DFT results

unsupported 8-cation-layer (111) slab cleaved from ferroelectric o-Hf0.5Zr0.5O2 (Pca21), polar axis c, Hf and Zr in alternate planes, with 4 H2O taken up on each face and 1 × (H⁺ taken off on the positive face and H⁺ added on the negative face) per 45 Å² cell by r2SCAN+rVV10 (remark: not checked against measurements; some molecules are loosely bound and turn easily; sensitive to the arrangement of H; the k-mesh can miss a band edge) → ionisation energy of the positively polarised face 6.31 eV, IP (P⁻ surface) 5.05 eV, depth of the conduction band minimum below the vacuum level of the positive polar face 1.94 eV, electron affinity of the negative polar surface 0.68 eV, calculated energy gap (counting any surface states) 4.37 eV
free-standing (011) slab of nonpolar orthorhombic (Pbcn) HfO2 with 8 cation layers, indexed on a 4.9 × 5.7 × 5.2 Å cell, bare by one-shot HSE06 on r2SCAN+rVV10 orbitals and geometries (remark: not checked against measurements; the k-mesh can miss a band edge) → ionization energy averaged over both surfaces 8.23 eV, mean electron affinity of the two faces 2.29 eV, calculated energy gap (counting any surface states) 5.94 eV
a free-standing (011) film of 4 cation layers cut from monoclinic (P21/c) ZrO2, bare by HSE06 on r2SCAN+rVV10 geometries (remark: not checked against measurements; the k-mesh can miss a band edge) → ionization energy averaged over both surfaces 7.09 eV, mean electron affinity of the two faces 1.75 eV, calculated energy gap (counting any surface states) 5.33 eV